Simulation summary

AuLaSb [P6_3/mmc], tin on the antimony site (Sn_Sb), 1/12 substitution / r²SCAN+D3(BJ)+SOC (remark: doubtful: it includes the strain energy of another functional's geometry) / substitution energy: 0.57 eV
ordered Ba0.75Ca0.25(11-20) surface [P-6m2], d_slab = 6.3 Å / WC (remark: doubtful: a label or description may not fit the structure that was computed) / density of states within about 0.2 eV of the Fermi level: 1.789 states/eV per atom
Al12CoFe [Amm2], neutral aluminum vacancy (V_Al) (next to 10 Al and 1 Co), 28-atom supercell, referenced to the pure elements / DFT (PBEsol) / formation energy: 0.12 eV
BiFrNa2(010) surface [Pmmn], d_slab = 7.6 Å / DFT (PBEsol) / ionization energy: 2.79 eV